We ran DFT-HSE06 on Hg2SiO4 (Fddd, No. 70) and found that its calculated smallest direct gap is 2.99 eV.
When ThWCoSi2 (Cccm, No. 66) is calculated with DFT-r2SCAN, the elastic shear modulus is 74 GPa and the tensile modulus is 191 GPa.
When CuMg4Zn4Be6AlTe16 (I-4, No. 82) is calculated with DFT-r2SCAN, the magnetization M is 0.00 μB/atom.
We ran r2SCAN+rVV10 on Co3CuGa4 (R3) and found that its elastic shear modulus is 79 GPa and its tensile modulus is 203 GPa.